Compound; System; Functional; Remark; Shortest bond from adsorbate C to surface Ir [Å]; Shortest bond from adsorbate H to surface Ir [Å]; Largest C-H bond length change, adsorbed minus free molecule [Å]
CH2 adsorbed on Ir(111), with a quarter layer of O in fcc hollows (2×2); coverage 0.98 per nm², intact; r2SCAN+rVV10; "partly dissociated, with a bond stretched by over 18%; at best metastable, as a reacted form is lower in r2SCAN+rVV10"; 2.01; 1.74; 0.204